gas-phase dissociative ionization e⁻ + CMe2 → CMe + CH3⁺ + 2 e⁻ by ωB97M-V//ωB97X-D3(BJ) (remark: not checked against measurements; a ground state's spin is unsure) → minimum energy thermochemically required for the reaction at 0 K 13.31 eV
layered hexagonal (held flat) AlN with Mg on 8.33% of the cation sites and O on 8.33% of the anion sites, stress-free, one quasi-random Al44Mg4N44O4 cell by LDA (remark: not checked against measurements) → relative energy (wurtzite phase = 0) 144.8 meV per formula unit
few-layer WS₂ (N = 4, stacking order AbA BcB AbA BcB), bottom-up stacking notation, uppercase anions, clamped-ion calculation with symmetric dual-gate doping and 300 K carriers by rev-vdW-DF2 (remark: not checked against measurements) → fraction of holes in layer 1 from the bottom at p = 3×10¹³ cm⁻² 0.16, fraction of holes in layer 2 from the bottom at p = 3×10¹³ cm⁻² 0.35, fraction of holes in layer 3 from the bottom at p = 3×10¹³ cm⁻² 0.31, fraction of holes in layer 4 from the bottom at p = 3×10¹³ cm⁻² 0.18, fraction of holes in layer 1 from the bottom at p = 1×10¹³ cm⁻² 0.12, fraction of holes in layer 2 from the bottom at p = 1×10¹³ cm⁻² 0.41
a-Al₂O₃ (7.2 OH/nm²), reaction O-H* + Ru(EtCp)2 → O-Ru(EtCp)* + EtCpH (Ru(EtCp)2 = bis(ethylcyclopentadienyl)ruthenium) at a full inhibitor layer of bis(dimethylamino)dimethylsilane (bound by SiMe2(NMe2)2 + H* → SiC4H12N* + C2H7N; 1.8 per nm²), at a gas pressure of 10 Pa, in a 1.11 nm² simulation cell by transition-state theory on HSE06-D3(BJ)//r2SCAN+rVV10 (remark: not checked against measurements; one patch of a glass that a learned potential made; the slab has a lower form; with estimated vibrations) → log10(net TOF / s⁻¹) at 150 °C, without competing reactions -38.5, log10(net TOF / s⁻¹) at 250 °C, without competing reactions -31.6, log10(net TOF / s⁻¹) at 350 °C, without competing reactions -26.9
beta-Ga₂O₃ (space group C2/m), vacancy–N defect pair (VGa–NO), charge +3, at a 4-fold site of Ga and a 3-fold site of O, C1 but nearly Cs symmetry, local vibrational mode: the highest of 3 by r2SCAN (remark: the defect's name may not fit its relaxed structure) → mode kinetic energy fraction on the defect N 0.74, fraction of the mode's kinetic energy on an O atom 1.34 Å from the defect's N (largest fraction among 3 such atoms) 0.12, fraction of the mode's kinetic energy on an O atom 1.34 Å from the defect's N (2nd largest fraction among 3 such atoms) 0.09, fraction of the mode's kinetic energy on an O atom 1.34 Å from the defect's N (3rd largest fraction among 3 such atoms) 0.02
F-covered monoclinic HfO₂(1̄11), 18.3 F atoms/nm², ligand transfer F* + AlCl(CH3)2 → CH3* + AlFCl(CH3), which hands CH3 to a top Hf atom (originally bonded to 5 F and 3 O; already with 1 CH3 in place of as many F), surface unit cell of 1.31 nm² by r2SCAN+rVV10 (remark: the starting surface has a lower form; the surface is metastable, as it has a lower form) → zero-point energy correction to the activation barrier, relative to the adsorbed state 0.01 eV, ΔZPE‡ (separated reactants → TS) 0.07 eV, ZPE contribution to the adsorption energy of the unreacted adsorbed state 0.07 eV
gas-phase ion-pair formation e⁻ + Nb(OEt)4 → Nb(OEt)3⁺ + OEt⁻ + e⁻ by B2GP-PLYP-D3(BJ)//ωB97X-D3(BJ) (remark: not checked against measurements) → minimum energy thermochemically required for the reaction at 0 K 7.69 eV
InAs (space group F4̄3m), intrinsic-type stacking fault on the (111) plane, at a hole carrier density nh of 10×10^20 cm^-3 by HSE06 on r2SCAN geometries (remark: not checked against measurements; the cell has little or no gap) → fault energy per unit area 25.6 mJ/m²